Q: What does GGA-PBEsol give for trigonal Cd2SeTe [P3m1] (-1.5% biaxial strain parallel to (0001))?
A: The ΔE vs. the undeformed cell is 3.649 meV per atom and the average of the two in-plane principal stresses (tension taken as positive) is -1.201 GPa.

Task: estimate the GGA-PBE result for Cu2PbO2 [C2/c] (-1.5% biaxial strain in the (001) plane).
Answer: ΔE vs. the undeformed cell 1.934 meV per atom and average of the two in-plane principal stresses (tension taken as positive) -0.936 GPa

Task: estimate the PET-MAD-S 1.6 (machine-learned potential) result for beta-Si3N4 [P63/m] (+2% uniaxial strain along [11-20]).
Answer: ΔE vs. the undeformed cell 3.973 meV per atom and σ_uniaxial (tensile > 0) 6.206 GPa

Q: What does GGA-PBE give for wurtzite ZnSe [P6_3mc] (-1% biaxial strain parallel to (0001))?
A: The ΔE vs. the undeformed cell is 1.991 meV per atom and the average of the two in-plane principal stresses (tension taken as positive) is -1.244 GPa.

Task: estimate the DFT-LDA result for monoclinic Pt2CoFeB4 [Pm] (+0.8% biaxial strain parallel to (100)).
Answer: ΔE vs. the undeformed cell 1.294 meV per atom and average of the two in-plane principal stresses (tension taken as positive) 2.689 GPa

Q: What does PET-MAD-S 1.6 (machine-learned potential) give for orthorhombic TiWO4 [Cmmm] (+3% [010] uniaxial strain)?
A: The ΔE vs. the undeformed cell is 12.37 meV per atom and the σ_uniaxial (tensile > 0) is 11.90 GPa.

Q: What does PET-OMAD-S+D3(BJ) (machine-learned potential) give for trigonal MoWS2Se2 [P3m1] (uniaxially strained by +2% along [11-20], zero transverse strain)?
A: The ΔE vs. the undeformed cell is 4.826 meV per atom and the σ_uniaxial (tensile > 0) is 4.365 GPa.

Q: What does PET-OMat-S (machine-learned potential) give for tetragonal Co2FeMn [P4mm] (+0.5% [100] uniaxial strain)?
A: The ΔE vs. the undeformed cell is -1.551 meV per atom and the σ_uniaxial (tensile > 0) is -2.198 GPa.

Q: What does r²SCAN give for trigonal HgTe [P3_221] (+0.75% biaxial strain parallel to (0001))?
A: The ΔE vs. the undeformed cell is 0.252 meV per atom and the average of the two in-plane principal stresses (tension taken as positive) is 0.159 GPa.

Task: estimate the GGA-PBE result for ScVPSb [P63mc] (+1.12% shear strain between [0001] and [11-20]).
Answer: ΔE vs. the undeformed cell 0.683 meV per atom and τ_shear 1.042 GPa

Q: What does GGA-PBEsol give for γ′-Co3Ta (-1.5% biaxial strain parallel to (111)) (remark: doubtful)?
A: The ΔE vs. the undeformed cell is 10.22 meV per atom.

Q: What does GGA-PBEsol give for CuAu-I-type Ga2AsSb (-1% [001] uniaxial strain)?
A: The ΔE vs. the undeformed cell is 0.521 meV per atom and the σ_uniaxial (tensile > 0) is -0.635 GPa.

Task: estimate the GGA-PBE result for orthorhombic AgW6 [Fmmm] (+1.6% biaxial strain parallel to (100), zero out-of-plane strain) (remark: doubtful).
Answer: ΔE vs. the undeformed cell 13.80 meV per atom

Task: estimate the PET-MAD-S 1.6 (machine-learned potential) result for trigonal Bi2Ag3SbSe6 [P-3m1] (shear strain of +1.2% between the [1-100] and [0001] directions).
Answer: ΔE vs. the undeformed cell 0.191 meV per atom and τ_shear 0.211 GPa

Task: estimate the MACE-MPA-0+D3(BJ) (machine-learned potential) result for YErV2O8 [I-4] (+3% biaxial strain in the (001) plane).
Answer: ΔE vs. the undeformed cell 17.29 meV per atom and average of the two in-plane principal stresses (tension taken as positive) 7.377 GPa

Task: estimate the EAM (force field) result for trigonal Al10MoW [P312] (+2% [11-20] uniaxial strain).
Answer: ΔE vs. the undeformed cell 1.240 meV per atom and σ_uniaxial (tensile > 0) 1.099 GPa

Q: What does MACE-MPA-0 (machine-learned potential) give for Cd4As2S [P3m1] (-1% biaxial strain in the (0001) plane)?
A: The ΔE vs. the undeformed cell is 1.510 meV per atom and the average of the two in-plane principal stresses (tension taken as positive) is -0.805 GPa.

Task: estimate the revPBE result for monoclinic AlGaIn4N6 [Cm] (-1% [001] uniaxial strain).
Answer: ΔE vs. the undeformed cell 0.727 meV per atom and σ_uniaxial (tensile > 0) -1.584 GPa

Q: What does MACE-MPA-0 (machine-learned potential) give for monoclinic Sn2WZrSe4S4 [C2/m] (-0.75% biaxial strain parallel to (100))?
A: The ΔE vs. the undeformed cell is 0.661 meV per atom and the average of the two in-plane principal stresses (tension taken as positive) is -0.568 GPa.

Task: estimate the PET-OMat-S (machine-learned potential) result for tetragonal NiCoFe2 [P4/mmm] (+1% biaxial strain parallel to (100), zero out-of-plane strain).
Answer: ΔE vs. the undeformed cell 2.417 meV per atom and average of the two in-plane principal stresses (tension taken as positive) 3.369 GPa

Task: estimate the GGA-PBEsol result for trigonal GaLiS2 [P-3m1] (+3% biaxial strain parallel to (0001)).
Answer: ΔE vs. the undeformed cell 15.58 meV per atom and average of the two in-plane principal stresses (tension taken as positive) 4.998 GPa

Q: What does GGA-PBEsol give for TaMo [Pm-3m] (+3.6% shear strain between [001] and [110]) (remark: doubtful)?
A: The ΔE vs. the undeformed cell is 3.027 meV per atom.

Q: What does PBE+D3(BJ) give for Hf3S3Te2Se [P31m] (+2% uniaxial strain along [11-20], other dimensions held)?
A: The ΔE vs. the undeformed cell is 2.857 meV per atom and the σ_uniaxial (tensile > 0) is 2.043 GPa.

Task: estimate the GGA-PBE result for trigonal SnGeSi4 [P3m1] (-1.5% [1-100] uniaxial strain).
Answer: ΔE vs. the undeformed cell 2.001 meV per atom and σ_uniaxial (tensile > 0) -1.708 GPa